DFT-HSE06 run on monoclinic hafnium dioxide, vanadium substitutional on Hf, charge +2, spin 1/2, about C1 symmetry, nucleus: Hf with 7 O at 2.02 to 2.25 Å, 2.2 Å from the atom with the most spin (remark: a lower, rearranged state exists) finished: local spin population from Voronoi analysis = -0.007 electrons, atomic d spin population ρd (PAW sphere) = -0.007 electrons
PBEsol on HSE06 geometries run on 4H-silicon carbide, (Sc_Si + Fᵢ) complex, 4H polytype, charge -1, spin 1/2, on the quasi-cubic site of Si, about C1 symmetry, nucleus: F with 3 Si at 1.88 to 2.14 Å and 1 Sc at 2.11 Å, part of the defect, 2.21 Å from the atom with the most spin (remark: this charge is never the stable one) finished: local spin population from Voronoi analysis = 0.022 electrons